DFT results

Crystal & Symmetry & Theory & Relative energy vs. the Pmc21 polymorph [meV/atom] \\
\hline
rhombohedral MgZnO2 & R-3m, #166 & rigid-ion Morse (force field) & -94.60 \\